Simulation summary

* AsKTe₂Y₂ (space group P3̄m1): r²SCAN+rVV10 net magnetization 0.00 μ_B/atom
* HfLi₂LuN₃ (space group R3m): r2SCAN meta-GGA net magnetization 0.00 μ_B/atom
* TlZr2Se4 (space group Cmcm): r²SCAN+rVV10 net magnetization 0.00 μ_B/atom
* Al₂PbS₃ (space group P3̄1m): r2SCAN meta-GGA net magnetization 0.00 μ_B/atom
* AsO₄₇Zr₂₄ (space group P1): r2SCAN meta-GGA net magnetization 0.00 μ_B/atom
* Cu₄Mo₅O₁₇ (space group P1̄): r2SCAN meta-GGA net magnetization 0.00 μ_B/atom
* chalcopyrite zinc tin arsenide: r²SCAN+rVV10 net magnetization 0.00 μ_B/atom
* La₄SiTe₃ (space group Pm3̄m): r²SCAN+rVV10 net magnetization 0.00 μ_B/atom
* La5Ni6MoN18 (space group Cm): r2SCAN meta-GGA (remark: the magnetic order is undecided) net magnetization 0.04 μ_B/atom
* CdHf₂N₂Sc (space group P6₃/mmc): r2SCAN meta-GGA net magnetization 0.00 μ_B/atom
* BiK₂Te₄Y (space group P2/m): r²SCAN+rVV10 net magnetization 0.00 μ_B/atom
* Ce₃O₁₆P₄ (space group P1̄): r²SCAN+U net magnetization 0.00 μ_B/atom
* LiPd2Al3 (space group P-3m1): r2SCAN meta-GGA net magnetization 0.00 μ_B/atom
* Dy₃GdNi₄ (space group Pm): r2SCAN meta-GGA (remark: 4f moments left out; the magnetic order is undecided) net magnetization 0.94 μ_B/atom
* Al₃CZr₅ (space group P6₃/mcm): r2SCAN meta-GGA net magnetization 0.00 μ_B/atom
* Hf2TaW3 (space group R-3m): r2SCAN meta-GGA net magnetization 0.00 μ_B/atom
* Fe₅MgO₂₄V₆ (space group P1̄): r²SCAN+U (remark: the magnetic order is undecided) net magnetization 0.11 μ_B/atom
* RaSn₁₂Te₁₃ (space group R3̄): r²SCAN+rVV10 net magnetization 0.00 μ_B/atom
* INi₂Sc₃Si₂ (space group P6₃/mmc): r2SCAN meta-GGA net magnetization 0.00 μ_B/atom
* Ir₁₅O₂ (space group P3̄): r2SCAN meta-GGA net magnetization 0.00 μ_B/atom
* gallium phosphate (space group P2₁/c): HSE06 hybrid DFT net magnetization 0.00 μ_B/atom
* B₁₈HgMg₁₁O₃₉ (space group P3m1): r2SCAN meta-GGA net magnetization 0.00 μ_B/atom
* K₅SbTe (space group P6₃/mmc): HSE06+D3 net magnetization 0.00 μ_B/atom
* SSe₂Zr (space group P2₁/m): optB86b-vdW net magnetization 0.00 μ_B/atom
* Pd₄RuV₃ (space group Pmmm): r2SCAN meta-GGA net magnetization 0.00 μ_B/atom
* Y4Th3RuGe2Si10 (space group Pm): r2SCAN meta-GGA net magnetization 0.00 μ_B/atom
* Al₃O₆Ru (space group C2): HSE06 hybrid DFT net magnetization 0.00 μ_B/atom
* LaLiNi (space group Pnma): DFT (PBEsol) net magnetization 0.00 μ_B/atom
* Mg₂₀O₄₀PdZr₉ (space group C2/m): PBE0 net magnetization 0.00 μ_B/atom
* CoO₆Pb₂Ta (space group Fm3̄m): r2SCAN meta-GGA net magnetization 0.00 μ_B/atom
* CoRh4Cd2SiB2 (space group P4/mbm): r2SCAN meta-GGA net magnetization 0.04 μ_B/atom
* Al₂Fe₃Ti₃ (space group R3̄m): r2SCAN meta-GGA net magnetization 0.43 μ_B/atom